Simulation summary

Task: estimate the PBE0-D3(BJ)//ωB97X-D3(BJ) result for the gas-phase dissociative electron attachment e⁻ + SnHEt3 → SnEt3 + H⁻ (remark: not checked against measurements).
Answer: thermochemical reaction threshold ΔE(0 K) 2.50 eV

Q: What does HSE06-D3(BJ)//r2SCAN+rVV10 give for the reaction Mo(CO)6 → Mo(CO)5* + CO on beta-Si3N4 (0001) with 6.0 OH and 6.0 NH groups per nm² (slab cell with a surface area of 1.50 nm²) (remark: r2SCAN+rVV10 missed its lab check on barriers; the slab has a lower form)?
A: The activation energy from the adsorbed state is 1.49 eV and the apparent barrier (transition state vs. separated reactants) is 0.82 eV.

Task: estimate the ωB97X-D3(BJ) result for the transition state of the gas-phase reaction HfI4 + C6H5OH → Hf(OC6H5)I3 + HI (singlet path; second reactant: a molecular model of a phenolic hydroxyl; surface modeled: an oxidised carbon mask, or a resist).
Answer: length of the forming H–I bond 1.73 Å and H–I Mayer bond order (forming bond) 0.73

Q: What does r2SCAN+rVV10 on r2SCAN geometries give for interstitial Al in amorphous Si2N2O (charge +3, Fermi level at the gap centre, ⟨lowest-energy site⟩ averaged over the simulation cells) (remark: not checked against measurements; a learned potential made the glass; the guest binds to a flaw of the glass in some cells)?
A: The dissolution energy relative to bulk Al is 2.42 eV and the solution energy relative to an isolated Al atom is -1.32 eV.

Q: What does r2SCAN+rVV10 with HSE06 band edges give for an interstitial B atom (B(i)) in cristobalite-like GeSe2 (I-42d, #122) (remark: a lower state may be missing)?
A: The ZPL (h⁺ capture at q = -1) is 1.34 eV, the Franck–Condon shift for hole capture at charge -1 is 0.38 eV, the mean phonon energy ħω for hole capture at q = -1 is 21 meV, the lower bound on the HR factor for hole capture at charge -1 is 17.7, the classical activation energy for non-radiative capture of a hole by the defect with charge -1 is 0.61 eV and the PL band width W(300 K) for hole capture by the -1 state is 0.34 eV.

Task: estimate the HSE06 on r2SCAN geometries result for an O atom (bonded to 1 In and 3 Zn; 3.35 Å from the defect) at an O vacancy holding two H (charge +2; as one H on metal and a hydroxyl; the missing O was bonded to 3 In and 1 Ga; nearest metals Ga at 1.8 Å, In at 2.3 Å, In at 2.5 Å, In at 2.5 Å and Ga at 3.6 Å) in amorphous indium gallium zinc oxide with an atomic ratio of In:Ga:Zn = 2:1:2 (remark: such values missed their lab check; a learned potential made the glass).
Answer: C_Q(¹⁷O) -4.38 MHz

Task: estimate the RPBE//r2SCAN+rVV10 result for the reaction C6H6N* + H2O → aniline + OH* at a full inhibitor layer of aniline (bound by aniline → C6H6N* + ½ H2; 2.0 per nm²) on clean Co(0001) (slab cell with a surface area of 1.47 nm²) (remark: r2SCAN+rVV10 missed its lab check on layers' densities and losses; the reference surface isn't in its lowest form).
Answer: reaction energy with the products still adsorbed, referenced to the separated reactants -0.10 eV, ΔE, separated reactants → separated products -1.03 eV and E_des of the gaseous product -0.92 eV

Q: What does HSE06 on r2SCAN geometries give for an O atom (bonded to 4 In; 3.52 Å from the defect) at an O vacancy (charge +2; the missing O was bonded to 3 In and 1 Zn; nearest metals In at 2.4 Å, In at 2.6 Å, Zn at 2.6 Å, In at 2.7 Å and In at 3.3 Å) in amorphous In-Ga-Zn oxide (In:Ga:Zn = 4:1:1) (remark: such values missed their lab check; a learned potential made the glass)?
A: The C_Q(¹⁷O) is -2.58 MHz.

Q: What does r2SCAN+rVV10 give for F_S point defect in suspended monolayer 1T-HfS2 (remark: depends on the cell's size; a lower bound, as the guest's own compounds aren't counted; not checked against measurements)?
A: The ΔE_f, neutral charge state, Hf-rich, F supplied by F2 gas is -4.61 eV and the ΔE_f, neutral charge state, S-rich, F supplied by F2 gas is -2.00 eV.

Q: What does r2SCAN+rVV10 give for TiN(111), with a full layer of F in the places of the next N (remark: an idealized termination)?
A: The E_vac − E_F is 4.3 eV.

Q: What does LAK give for full-Heusler Ni2ZrGa (geometry optimized at the r²SCAN level) (remark: the lattice has imaginary phonons at 295 K in one or more functionals)?
A: The ρ₀λ figure of merit in the constant-mean-free-path approximation is 10.4 ×10⁻¹⁶ Ω m².

Task: estimate the ωB97M-V//PBE0-D3(BJ) result for the gas-phase reaction ZnMeBr → ZnBr + Me (remark: this method missed its lab check).
Answer: ΔH_diss(298 K) of the bond 311.1 kJ mol⁻¹, ΔG_r at 298 K and 1 bar 266 kJ mol⁻¹, ΔG_r at 500 K and 1 bar 235 kJ mol⁻¹ and ΔG_r at 700 K and 1 bar 204 kJ mol⁻¹

Task: estimate the r2SCAN on r2SCAN+rVV10 geometries result for a C atom (in C2F3O; bonded to 3 F and C) of reacted CF3COOH (split into OH (on Co and Si) and C2F3O (on Co and Si)) on CoSi2(111) without adsorbates, its outer trilayer consisting of one Co plane between two Si planes (adsorbed at a surface density of 0.91 × 10¹⁴ per cm²) (remark: other products may be lower).
Answer: Q_Bader of C (ground state) 1.87 e, Q_Bader of C (final state, incl. core-hole charge) 0.85 e and adsorbate Bader electron gain in the core-hole state (overstates charge transfer) 0.72

Q: What does r2SCAN+rVV10//rev-vdW-DF2 give for the reaction Ru(CO)4* → Ru(CO)3* + CO* on Ru(0001) precovered with 3.9 H per nm² (1.02 nm² cell) (remark: the same calculation in rev-vdW-DF2 missed its lab check on clean surfaces' barriers; the search may have missed a lower arrangement of the layer; an earlier saddle may be higher; the clean surface's value is doubtful)?
A: The transition-state energy relative to that on the clean surface, both referenced to the gas phase is 0.16 eV.

Q: What does ωB97X-D3(BJ) give for the gas-phase silylation Ir(acac)(CO)2 + SiH2Cl2 → Ir(SiHCl2)(CO)2 + Hacac (Hacac: acetylacetone (enol), acac: acetylacetonate)?
A: The ΔS_rxn at 298 K and 1 bar is 36.0 J/(mol K) and the change in zero-point energy on reaction is 2.3 kJ mol⁻¹.

Task: estimate the optB88-vdW//rev-vdW-DF2 result for the reaction CH3CH2CH2(a) → CH3CH2CH(a) + H(a) on IrSi(011), Si termination, b < a < c axis convention (remark: the same calculation in rev-vdW-DF2 missed its lab check).
Answer: activation energy from the adsorbed reactant 1.09 eV

Task: estimate the DFT-HSE06 result for interstitial H near the interface of HfO2/SiO2 on Si(110) (2.3 Å into the amorphous HfO2 from interface 3, the second interface of SiO2 with HfO2, bonded to 1 O at charge +1, bonded to 3 Hf at charge -1) (remark: one site in one model).
Answer: total spin moment in charge state -1 0.00 μ_B, nearest-neighbour distance of the H atom (H–Hf), q = -1 2.011 Å and IAO atomic charge of H for the defect in charge state -1 -0.27 e

Task: estimate the transition-state theory on r2SCAN+rVV10 result for butanethiol adsorbed on amorphous Ta2O5 with 4.7 OH per 100 Å² of surface (1.27 nm² supercell, gas pressure 10 Pa) (remark: not checked against measurements; one patch of a glass that a learned potential made; the slab has a lower form).
Answer: common logarithm of the fraction of sites occupied by the intact molecule at equilibrium at 250 °C, disregarding reactions -2.9

Task: estimate the HSE06-D3(BJ) on r2SCAN+rVV10 geometries result for one N2 molecule on free-standing monolayer 1H-MoS2 with one S vacancy in the upper face (remark: r2SCAN+rVV10 missed its lab check on the few such cases measured; one such state, which may not be the lowest).
Answer: energy relative to the free gas (chemisorbed) 0.228 eV

Task: estimate the rev-vdW-DF2//r2SCAN+rVV10 result for the reaction O-H* + (O)2AlCl* → (O)3Al* + HCl (later ligand exchange; following O-H* + AlCl3 → O-AlCl2* + HCl and then O-H* + O-AlCl2* → (O)2AlCl* + HCl; the grafted Al is bonded to two O and one OH of the surface) on α-phase Al2O3(0001) surface after hydroxylation, with an areal density of bridging OH of 15.3 nm⁻² (lateral cell area of 1.37 nm²) (remark: not checked against measurements).
Answer: net reaction energy to the desorbed, separated products 2.00 eV

Task: estimate the DFT-PBEsol result for monoclinic (P21/c) Hf0.5Zr0.5O2 with Sr on 6.25% of the cation sites and compensating vacancies on 3.12% of the O sites (clamped to the polar phase's (111) plane at +2% biaxial strain, in its own lowest orientation, one quasi-random Hf15Zr15Sr2O62 cell) (remark: not checked against measurements).
Answer: direction-averaged clamped-strain static permittivity 20.5, static relative permittivity perpendicular to the film plane, strain held fixed, long axis inclined about 55° and twofold axis about 55° to the normal, the normal within the obtuse monoclinic angle 21.4, average high-frequency dielectric constant ε_∞ 5.15, smallest principal value of ε_r^S (static) 17.3, median principal value of the static relative permittivity tensor, constant strain 21.8 and maximum principal static dielectric constant, strain-clamped 22.4

Task: estimate the HSE06 on r2SCAN geometries result for an In atom (bonded to 6 O; to 5 O without the defect; 3.14 Å from the defect) at interstitial H (charge +1; as a hydroxyl; nearest metals In at 2.8 Å, Zn at 2.9 Å, In at 3.0 Å, Zn at 3.0 Å and In at 3.1 Å) in amorphous InGaZnO4 of low density (5.24 g/cm³) (remark: such values missed their lab check, which had only other elements; a learned potential made the glass; includes a lasting rearrangement of the glass).
Answer: ¹¹⁵In quadrupolar coupling constant C_Q -221 MHz

Task: estimate the harmonic transition-state theory on rev-vdW-DF2 result for the surface reaction Al(CH2CHCH2)Cl_ads → Al(CH2CHCH2)_ads + Cl_ads on CoAl(110), Al/Co termination (remark: this method missed its lab check on barriers).
Answer: log10 k_fwd (s⁻¹) at 200 °C 8.7, log10 k_fwd (s⁻¹) at 300 °C 9.3, log10 k_fwd (s⁻¹) at 400 °C 9.7 and log10 of the reverse rate constant in s⁻¹ at 300 °C, per site at unit coverages 10.6

Task: estimate the r2SCAN+rVV10 result for the reaction CCTBA → Co2(CO)5(C6H10)* + CO (CCTBA = dicobalt hexacarbonyl tert-butylacetylene) on amorphous SiO2 with 4.1 OH per nm² (1.45 nm² cell) (remark: this method missed its lab check on barriers; a lower path may exist; one patch of a glass that a learned potential made; the saddle may be that of another motion; the slab has a lower form).
Answer: activation energy from the adsorbed state 1.90 eV and apparent barrier (transition state vs. separated reactants) 0.79 eV

Task: estimate the DFT-r2SCAN result for N on O's site in a stack of amorphous HfO2 and amorphous SiO2 between TiN(001) electrodes with 1.7 more O per nm² (2.0 Å from the electrode's outer plane at interface 1 (with the amorphous HfO2), at a site bonded to 2 Hf + 1 Ti, 8.6×10¹³ per cm²) (remark: one site in one model).
Answer: Bader electron transfer from the defect to the electrode -0.34, nearest-neighbor distance of the N atom, to Ti 1.89 Å and atoms-in-molecules (AIM) net charge on the nitrogen atom -1.58 e

Task: estimate the rev-vdW-DF2 result for Ru substituting for one Co atom at a depth of 4.3 Å in Co/Si-terminated CoSi(100) (remark: this method missed its lab check on pure metals; the clean slab may be magnetic).
Answer: substitution energy of Ru for Co relative to solid Ru and ferromagnetic bulk Co 0.35 eV

Task: estimate the HSE06 (partly with r2SCAN force constants) result for diamond (C).
Answer: maximum phonon frequency 41.5 THz, directionally averaged slow transverse sound velocity 12.1 km s⁻¹, orientation-averaged fast shear wave velocity 12.8 km s⁻¹ and direction-averaged v_LA 18.6 km s⁻¹

Task: estimate the rev-vdW-DF2 result for the reaction Ni(dmap)* → Ni* + dmap* on Ni/Si-terminated NiSi(111) (dmap: 1-dimethylamino-2-propoxide) (remark: this method puts whole depositions too far uphill).
Answer: ΔE of reaction with adsorbates at infinite separation 0.34 eV

Task: estimate the dielectric-dependent range-separated hybrid r2SCAN result for the W_Se defect in freestanding single-layer 2H-WSe2 at +4% biaxial strain (remark: such values missed their lab check).
Answer: trap level E_t − E_v (0/−1) 1.64 eV, trap depth E_c − E_t (0/−1) 0.31 eV and ε(0/-1) vs. vacuum -4.21 eV

Task: estimate the ωB97M-V//ωB97X-D3(BJ) result for the dissociation of gaseous SiH3(OCH2CF3) into SiH3 and OCH2CF3 (remark: not checked against measurements).
Answer: BDE(0 K) 4.76 eV

Task: estimate the DD-PBE0 on HSE06 geometries result for the Cr–B complex (Cr(i)–B(Si)) in diamond cubic Si (charge +1, spin 2, about Cs symmetry, nucleus: Si with 4 Si at 2.35 to 2.46 Å and 1 Cr at 2.47 Å, 2.47 Å from the atom with the most spin, mean of 2 alike).
Answer: local spin population from Voronoi analysis 0.076 electrons

Q: What does DFT-HSE06 give for the N–As complex (N(C)–As(Si)) in 4H-SiC (P63mc, #186) (4H polytype, charge +1, spin 1/2, on the hexagonal site of C and the quasi-cubic site of Si, about Cs symmetry, nucleus: Si with 4 C at 1.86 to 1.89 Å, 3.02 Å from the atom with the most spin, mean of 2 alike) (remark: the isotropic part lacks core polarization)?
A: The ²⁹Si principal hyperfine coupling constant (smallest in magnitude) is -28.0 MHz, the ²⁹Si principal hyperfine coupling constant (intermediate in magnitude) is -28.8 MHz and the largest-magnitude principal component of A(²⁹Si) is -34.5 MHz.